Calculated properties

the (1 1 0) Ca2LaCu surface (space group P4mm) (5.1 Å thick) was studied in PET-MAD-S 1.6 (machine-learned potential), where its surface energy equals 0.6 J/m².
Within HISS, the (010) surface of Ba3SiI2 (space group Fddd) (3.5 Å film) (remark: doubtful: it includes the strain energy of another functional's geometry) is found to have a surface energy of 0.3 J/m².
Within r2SCAN+SOC, the (1 0 0) Mg3Rh2Zn4 surface (space group C2/m) (8.3 Å thick) (remark: doubtful: it includes the strain energy of another functional's geometry) is found to have a surface energy of 1.5 J/m².
the (10-10) HfAgZn surface (space group P-62m) (13.4 Å thick) was studied in DFT-PBEsol, where its surface energy equals 1.8 J/m².
The (001) surface of Zr2CoGe (space group P21/m) (13.7 Å film) was studied in r2SCAN+rVV10, where its surface energy equals 2.0 J/m².
The (100) surface of YPt2GaSi (space group P4/nmm) (6.2 Å film) was studied in DFT-PBEsol, where its surface energy equals 1.5 J/m².
the (0 0 1) TaAl6 surface (space group I4/mmm) (14.3 Å thick) was studied in EAM (force field), where its surface energy equals 0.9 J/m².
the (1 1 0) FeCo3Ga2 surface (space group P4/mmm) (8.0 Å thick) was studied in DFT-r2SCAN (remark: doubtful: it includes the strain energy of another functional's geometry), where its surface energy equals 1.9 J/m².
the (11-20) La3BiS2 surface (space group P-3m1) (8.6 Å thick) was studied in vdW-DF-C09 (remark: doubtful: it includes the strain energy of another functional's geometry), where its surface energy equals 1.2 J/m².
Within DFT-HSE06, the (11-20) surface of SrMg2P2 (space group P-3m1) (12.8 Å film) is found to have a surface energy of 0.9 J/m².
the (10-10) RuCoCu surface (space group P-3m1) (6.7 Å thick) was studied in DFT-r2SCAN (remark: doubtful: it includes the strain energy of another functional's geometry), where its surface energy equals 2.3 J/m².
the (0 0 1) V4AgS8 surface (space group I-4m2) (4.8 Å thick) was studied in MACE-MPA-0 (machine-learned potential), where its surface energy equals 0.2 J/m².
Within DFT (LDA), the (010) surface of Sr3Cd2P4 (space group C2/m) (4.3 Å film) (remark: doubtful: it includes the strain energy of another functional's geometry) is found to have a surface energy of 1.0 J/m².
Within PET-MAD-S 1.6 (machine-learned potential), the (1 1 0) chalcopyrite CuBSe2 surface (7.4 Å thick) is found to have a surface energy of 0.3 J/m².
the (1 1 0) PdAuIn2 surface (space group P4/mmm) (9.4 Å thick) was studied in r2SCAN+SOC (remark: doubtful: it includes the strain energy of another functional's geometry), where its surface energy equals 0.6 J/m².
The (110) surface of Ta5Fe (space group P4/mmm) (6.7 Å film) was studied in DFT-r2SCAN (remark: doubtful: it includes the strain energy of another functional's geometry), where its surface energy equals 2.7 J/m².
The (100) surface of Sr2As (space group I4/mmm) (11.9 Å film) was studied in r2SCAN+D4, where its surface energy equals 0.5 J/m².
Within DFT-r2SCAN, the (110) surface of RbNa2Bi (space group Fm-3m) (14.1 Å film) is found to have a surface energy of 0.3 J/m².
Within DFT-PBEsol, the (001) surface of CoGa2Al6 (space group Immm) (18.7 Å film) is found to have a surface energy of 1.0 J/m².
The (110) surface of TiAuZn2 (space group F-43m) (8.8 Å film) was studied in r2SCAN+SOC (remark: doubtful: it includes the strain energy of another functional's geometry), where its surface energy equals 1.3 J/m².
Within DFT-r2SCAN, the (1 0 0) NpNi2Ge2 surface (space group I4/mmm) (4.0 Å thick) (remark: not the ground state; doubtful: it includes the strain energy of another functional's geometry) is found to have a surface energy of 1.3 J/m².
Within DFT-HSE06, the (10-10) Pb4S2SeTe surface (space group R-3m) (6.2 Å thick) is found to have a surface energy of 0.3 J/m².
Within DFT (LDA), the (1 0 0) HfNbPd surface (space group P4/nmm) (6.8 Å thick) (remark: doubtful: it includes the strain energy of another functional's geometry) is found to have a surface energy of 2.7 J/m².
Within DFT-PBEsol, the (0 1 0) Y3C surface (space group Immm) (9.9 Å thick) is found to have a surface energy of 0.9 J/m².